At the r²SCAN level, NaSbF6 (sodium antimony hexafluoride) in Fm-3m shows a mass density of 2.99 g/cm^3, a formation energy with respect to competing phases of 7 meV per atom and a cohesive energy (E_coh) of 3.84 eV per atom. According to GGA-PBEsol, zinc orthosilicate phase III has a mass density of 4.27 g/cm^3 and a formation energy with respect to competing phases of 12 meV per atom. Measurements on Zn2SiO4 (willemite, R-3) find a density of 4 g/cm³. At the r²SCAN level, In3C in P21/c shows a mass density of 6.53 g/cm^3, a cohesive energy (E_coh) of 3.67 eV per atom and a DOS at E_F of 0.34 per eV per atom. At the r2SCAN+rVV10 level, Bi2CrS4 in P-1 shows a mass density of 6.38 g/cm^3, a formation energy with respect to competing phases of 56 meV per atom, a cohesive energy (E_coh) of 3.62 eV per atom and a DOS at E_F of 0.14 per eV per atom. According to r²SCAN, VZrTbO6 in P-1 has a mass density of 6.16 g/cm^3 and a formation energy with respect to competing phases of 32 meV per atom. At the r²SCAN level, AuGaZrO4 in C2/m shows a mass density of 7.95 g/cm^3 and a cohesive energy (E_coh) of 5.63 eV per atom. At the r2SCAN+rVV10 level, ZnCu3O4 in P42/mmc shows a mass density of 6.08 g/cm^3, a formation energy with respect to competing phases of 40 meV per atom and a cohesive energy (E_coh) of 4.16 eV per atom. According to r2SCAN+U+rVV10, high-temperature clinopyroxene CrLiSi2O6 has a mass density of 3.47 g/cm^3 and a formation energy with respect to competing phases of -15 meV per atom. According to r²SCAN, MnSrN2 in P4/nmm has a mass density of 5.31 g/cm^3, a cohesive energy (E_coh) of 4.41 eV per atom and a DOS at E_F of 0.208 per eV per atom. At the r2SCAN+U level, V2HfO5 in P21/c shows a mass density of 6.99 g/cm^3 and a formation energy with respect to competing phases of 28 meV per atom. According to r2SCAN+U, Ba3Mn2O8 (barium hypomanganate) in R-3m has a mass density of 5.33 g/cm^3 and a formation energy with respect to competing phases of 0 meV per atom. When Ba3Mn2O8 (R-3m) is measured, the density is 5.25 g/cm³. At the r2SCAN+U+rVV10 level, TiCF7 in I4/mmm shows a mass density of 2.91 g/cm^3 and a formation energy with respect to competing phases of 212 meV per atom. At the r2SCAN+rVV10 level, BeGeW2Te6 in P-1 shows a mass density of 7.42 g/cm^3, a formation energy with respect to competing phases of 57 meV per atom and a cohesive energy (E_coh) of 4.09 eV per atom. At the r2SCAN+rVV10 level, Zn3O2S in P1 shows a mass density of 5.11 g/cm^3, a formation energy with respect to competing phases of 39 meV per atom and a cohesive energy (E_coh) of 3.70 eV per atom. At the r2SCAN+rVV10 level, VScAsSe2 in R3m shows a mass density of 5.19 g/cm^3, a formation energy with respect to competing phases of 233 meV per atom, a cohesive energy (E_coh) of 4.63 eV per atom and a DOS at E_F of 0.31 per eV per atom. At the r2SCAN+rVV10 level, Sb2SiS6 in P-4 shows a mass density of 3.35 g/cm^3, a formation energy with respect to competing phases of 32 meV per atom and a cohesive energy (E_coh) of 3.60 eV per atom. At the r²SCAN level, Zn3CaS4 in Cmc21 (no spin) shows a mass density of 3.66 g/cm^3 and a cohesive energy (E_coh) of 3.61 eV per atom. At the r2SCAN+rVV10 level, Ag2GeRuS4 in P2/m (no spin) shows a mass density of 5.49 g/cm^3 and a cohesive energy (E_coh) of 4.01 eV per atom. According to r²SCAN, W9C in Amm2 has a mass density of 18.60 g/cm^3, a formation energy with respect to competing phases of 93 meV per atom, a cohesive energy (E_coh) of 7.88 eV per atom and a DOS at E_F of 0.36 per eV per atom. According to r2SCAN+U, ZrCr2NiO6 in Ibca has a mass density of 5.37 g/cm^3 and a formation energy with respect to competing phases of 91 meV per atom. At the r2SCAN+rVV10 level, PdH (palladium monohydride) in F-43m shows a mass density of 9.71 g/cm^3, a formation energy with respect to competing phases of -33 meV per atom, a cohesive energy (E_coh) of 3.51 eV per atom and a DOS at E_F of 0.22 per eV per atom. When PdH (Fm-3m) is measured, the cohesive energy is 3.29 eV per atom. At the r²SCAN level, TiO2 (titanium(IV) oxide) in P42/n shows a mass density of 3.11 g/cm^3, a formation energy with respect to competing phases of 147 meV per atom and a cohesive energy (E_coh) of 6.63 eV per atom. Experiment gives TiO2 (phase not stated) a density of 4.23 g/cm³ (fully dense) and a cohesive energy of 6.47 eV per atom. At the r2SCAN+rVV10 level, NbSe3 (niobium triselenide) in P21/m (no spin) shows a mass density of 6.41 g/cm^3, a cohesive energy (E_coh) of 4.49 eV per atom and a DOS at E_F of 0.298 per eV per atom. In experiments on NbSe3 (monoclinic, Pm), the density is 6.406 g/cm³. According to r²SCAN, Sr3SnOS4 in Pa-3 has a mass density of 3.98 g/cm^3, a formation energy with respect to competing phases of 22 meV per atom and a cohesive energy (E_coh) of 4.61 eV per atom.